Calculated properties

When gaseous ZnEt(tBu) (name: (tert-butyl)(ethyl)zinc) is calculated with binary-encounter-Bethe (BEB) theory on Hartree-Fock orbitals with an ωB97M-V threshold (remark: not checked against measurements), the maximum total electron ionization cross section σ_max is 19.4 Å² and the electron energy at the peak of the ionisation cross section is 75 eV.
When an O atom (bonded to 1 In and 3 Zn; 3.72 Å from the defect) at interstitial H (charge +1; as a hydroxyl; nearest metals Zn at 2.3 Å, In at 2.6 Å, In at 2.6 Å, Zn at 2.6 Å and In at 2.9 Å) in In-Zn-O in the amorphous phase (In:Zn at. ratio 2:1) is calculated with DFT-r2SCAN (remark: such values missed their lab check; a learned potential made the glass), the nuclear quadrupole coupling constant C_Q of ¹⁷O is 1.94 MHz and the quadrupolar asymmetry is 0.24.
When HF/C54-TiSi₂(131) (Si/Ti-terminated, axis convention a < b < c) is calculated with rev-vdW-DF2, the change in zero-point vibrational energy (ZPVE) upon adsorption is 0 eV, the net adsorbate charge (Bader partitioning of the electron density) is -0.19 e, the ΔΦ upon adsorption (1 adsorbate per 1.11 nm²) is 0.11 eV and the highest harmonic wavenumber of the adsorbate is 2088 cm^-1.
We ran r2SCAN+rVV10 on scandium-doped Hf₀.₅Zr₀.₅O₂ in the polar Pca2_1 phase, Sc on 6.25% of cation sites with compensating V_O on 1.56% of O sites (epitaxially strained to the (001) plane of the polar phase at -1% biaxial strain, in its own lowest-energy orientation, single Hf₁₅Zr₁₅Sc₂O₆₃ SQS) (remark: not checked against measurements) and found that its shortest axis of the pseudocubic unit cell is 4.990 angstrom, its intermediate edge length of the pseudocubic cell is 5.107 angstrom and its longest cell edge in the pseudocubic setting is 5.189 angstrom.